Within HSE06, monoclinic Ca3Pt4Si2 in #12 is found to have an average DOS within approximately ±0.2 eV of the Fermi level of 0.402 states/eV per atom.